Simulation summary

DFT-PBEsol run on Fe2CoPd3 in P4/mmm, (101) surface, 10.3 Å film finished: magnetic moment = 1.51 μB per atom
hybrid DFT (HSE06) run on LaVOSe2 in C2/m finished: magnetic moment = 0.40 μB per atom